According to PBEsol on r2SCAN+rVV10 geometries, layered perovskite Sr₅Ti₄O₁₃ (Ruddlesden-Popper) with 1 La in place of Sr and 1 Sc in place of Ti for every 2 formula units (lowest-energy configuration found, zero stress, SG P1, ideal RP-cell axes a ≤ b) (remark: not checked against measurements) has a mean Born effective charge of Sr along a of 2.47 e, a mean Born effective charge of Sr along b of 2.46 e, a mean Born effective charge of Sr along c of 2.71 e, a mean Born effective charge of La along a of 4.01 e, a mean Born effective charge of La along b of 4.26 e and a mean Born effective charge of La along c of 4.16 e.

According to DD-PBE0 on HSE06 geometries, an In–vacancy defect pair (InGa–VGa) in beta-Ga₂O₃ [No. 12] (charge -2, spin 1/2, on the Ga site with 4 O at a mean 1.84 Å and the Ga site with 6 O at a mean 2.00 Å, about Cs symmetry, nucleus: Ga with 6 O at 1.87 to 2.19 Å, part of the defect, 6.53 Å from the atom with the most spin) has a quadrupole coupling eQVzz/h of ⁶⁹Ga of -37.1 MHz and a net spin on the atom (in its Voronoi cell) of 0.000 electrons.

According to ωB97M-V//ωB97X-D3(BJ), the gas-phase dissociation Co(CO)(NO)(PMe3) → Co(CO)(PMe3) + NO (remark: not checked against measurements; spin-contaminated) has a bond dissociation energy at 0 K of 1.74 eV.

According to RPBE on r2SCAN geometries, interstitial Ga in WN [Pm-3m] (remark: not checked against measurements) has a solution energy (against bulk Ga) of 1.73 eV.

At the r2SCAN+rVV10 level, the removal of one surface atom as NF3(g) on initially bare cubic TaN(100), after adsorbing 15.6 F per nm² (0.77 nm² cell) (remark: not checked against measurements; a rebuilt layer, which a real surface needn't reach; an upper bound; its electronic state is in doubt; r2SCAN+rVV10's magnetism here may be an artefact; the slab may be too thin; the starting surface has a lower form) shows a removal energy (at the easiest site found, with any ligands taken from the surface) of 16.44 eV.

At the r2SCAN+rVV10 level, layered hexagonal Al₀.₆₇Sc₀.₃₃N co-doped with 2.08 cat% Zn and 2.08 cat% Hf, held flat (zero stress, one Al₃₀Sc₁₆HfZnN₄₈ special quasirandom structure (SQS)) shows an effective coordination number of Hf of 4.9, a mean bond length of Hf of 2.090 Å, an effective coordination number of N of 4.5 and a mean bond length of N of 2.019 Å.

At the one-shot HSE06 on r2SCAN+rVV10 orbitals and geometries level, a free-standing (001) film of 6 cation layers cut from monoclinic (P21/c) Hf0.5Zr0.5O2 (Hf and Zr in alternate planes, 2×1 cell, bare, doped with 1 Ta for Hf and 1 N for O per 53 Å² cell, dopants in the second cation layer at the face with the lower vacuum level before doping) (remark: not checked against measurements; the k-mesh can miss a band edge) shows an ionisation energy (face with the higher vacuum level before doping) of 8.74 eV, an ionisation energy (face with the lower vacuum level before doping) of 8.05 eV, an electron affinity (face with the higher vacuum level before doping) of 3.50 eV, an electron affinity (face with the lower vacuum level before doping) of 2.81 eV and a calculated band gap (counting any surface states) of 5.24 eV.

According to DFT (PBEsol), diffusion of the interstitial C along the coincidence interface of Si-terminated CoSi2(111) with N-terminated WC-type TaN(0001) (matched at 7:12 surface cells, rotated by 10.9°, TaN strained by -2.2% and -2.2%) (remark: the same calculation in r2SCAN missed its lab check; an idealized interface; the defect's lowest form includes an antisite, and might come apart; some host atoms leave their sites in the lowest form; a lower structure may exist; the clean interface may be only metastable) has a migration barrier in the easiest direction minus the bulk's of 1.45 eV and a migration barrier in the easiest direction minus the bulk's, plus the segregation energy of -0.81 eV.